formula  space group  functional  remark  result
SrMg3Pd2  P6/mmm  DFT (r2SCAN)  -  volumetric mass density 4.705 g/cm3; mean nearest-neighbour (NN) spacing 2.855 angstrom; a-axis length 5.997 angstrom; c-axis length 4.231 angstrom; avg. NN distance at the Pd site (6 neighbors) 2.734 angstrom
Hf₂GeC  No. 123  DFT (r2SCAN)  -  volumetric mass density 11.35 g/cm3; mean nearest-neighbour (NN) spacing 2.523 angstrom; average distance between C and its 6 nearest neighbours 2.528 angstrom; average distance between Ge and its 6 nearest neighbours 2.528 angstrom
AgZrIn  No. 194  DFT (r2SCAN)  -  volumetric mass density 8.509 g/cm3; mean nearest-neighbour (NN) spacing 2.873 angstrom; a-axis length 4.757 angstrom; c-axis length 6.251 angstrom; avg. NN distance at the In site (11 neighbors) 3.041 angstrom
PbBaSr₂S₄  No. 10  DFT (r2SCAN)  -  volumetric mass density 4.674 g/cm3; mean nearest-neighbour (NN) spacing 3.033 angstrom; a-axis length 7.482 angstrom; length of lattice vector b 4.331 angstrom; c-axis length 7.530 angstrom; conventional-cell β 109.4 degrees
MoRh5  P-62m  DFT (r2SCAN)  -  volumetric mass density 12.13 g/cm3; mean nearest-neighbour (NN) spacing 2.676 angstrom; a-axis length 4.717 angstrom; c-axis length 4.335 angstrom; avg. NN distance at the Rh site (12 neighbors) 2.700 angstrom
Ag₂Ti  No. 63  DFT (r2SCAN)  not the ground state  volumetric mass density 8.666 g/cm3; mean nearest-neighbour (NN) spacing 2.855 angstrom; a-axis length 8.591 angstrom; length of lattice vector b 4.958 angstrom; c-axis length 4.743 angstrom; minimum distance from Ag to any other atom 2.854 angstrom
IrNaSe₂  No. 164  DFT (r2SCAN)  -  volumetric mass density 7.549 g/cm3; mean nearest-neighbour (NN) spacing 2.642 angstrom; a-axis length 3.820 angstrom; c-axis length 6.495 angstrom; avg. NN distance at the Na site (8 neighbors) 3.053 angstrom
Pt₂CoTi₃Ge₃  No. 155  DFT (r2SCAN)  -  volumetric mass density 10.19 g/cm3; mean nearest-neighbour (NN) spacing 2.520 angstrom; a-axis length 7.320 angstrom; c-axis length 8.542 angstrom; average distance between Pt and its 3 nearest neighbours 2.493 angstrom; average distance between Co and its 3 nearest neighbours 2.338 angstrom
AlRu₃Ti₄  No. 47  DFT (r2SCAN)  -  volumetric mass density 7.351 g/cm3; mean nearest-neighbour (NN) spacing 2.640 angstrom; a-axis length 3.110 angstrom; length of lattice vector b 4.359 angstrom; c-axis length 8.695 angstrom; avg. NN distance at the Al site (8 neighbors) 2.707 angstrom
Li2Ca2AsP  P-4m2  DFT (r2SCAN)  -  volumetric mass density 2.341 g/cm3; mean nearest-neighbour (NN) spacing 2.824 angstrom; a-axis length 4.645 angstrom; c-axis length 6.571 angstrom; average distance between Li and its 4 nearest neighbours 2.845 angstrom
AgPdEr₂  No. 123  DFT-PBEsol  -  volumetric mass density 10.53 g/cm3; mean nearest-neighbour (NN) spacing 3.016 angstrom; a-axis length 3.507 angstrom; c-axis length 7.037 angstrom; avg. NN distance at the Er site (14 neighbors) 3.242 angstrom
Au2MgSiS4  Pmn21  DFT (r2SCAN)  -  volumetric mass density 5.442 g/cm3; mean nearest-neighbour (NN) spacing 2.228 angstrom; a-axis length 7.691 angstrom; length of lattice vector b 7.121 angstrom; c-axis length 6.402 angstrom; avg. NN distance at the Mg site (4 neighbors) 2.539 angstrom
Mn₆V₃Nb₂Ta  No. 65  DFT (r2SCAN)  -  volumetric mass density 9.081 g/cm3; mean nearest-neighbour (NN) spacing 2.538 angstrom; a-axis length 4.178 angstrom; length of lattice vector b 12.56 angstrom; c-axis length 5.919 angstrom; average distance between Nb and its 14 nearest neighbours 2.759 angstrom
SnBaTe₂  No. 166  DFT (r2SCAN)  -  volumetric mass density 5.537 g/cm3; mean nearest-neighbour (NN) spacing 3.322 angstrom; a-axis length 4.753 angstrom; c-axis length 23.52 angstrom; avg. NN distance at the Ba site (6 neighbors) 3.482 angstrom
Ti₃Ta₂CN₄  No. 156  DFT (r2SCAN)  -  volumetric mass density 9.182 g/cm3; mean nearest-neighbour (NN) spacing 2.170 angstrom; a-axis length 2.938 angstrom; c-axis length 13.88 angstrom; avg. NN distance at the Ti site (6 neighbors) 2.182 angstrom
MgGaInO₄  No. 74  DFT (r2SCAN)  -  volumetric mass density 5.593 g/cm3; mean nearest-neighbour (NN) spacing 2.021 angstrom; a-axis length 6.042 angstrom; length of lattice vector b 6.195 angstrom; c-axis length 8.657 angstrom; avg. NN distance at the Mg site (4 neighbors) 2.011 angstrom